Computed values

La5Ir3 [R-3m] was studied in DFT (r2SCAN), where its energy of formation equals -0.70 eV per atom.
Fe2PdS4 [Pmn21] was studied in r2SCAN+rVV10, where its energy of formation equals -0.45 eV per atom.
Within r2SCANh, Mg11Ni2Mn7Ge10O40 [R-3m] is found to have an energy of formation of -2.28 eV per atom.
LaMg3InAs4 [P3m1] was studied in r2SCAN+rVV10, where its energy of formation equals -0.90 eV per atom.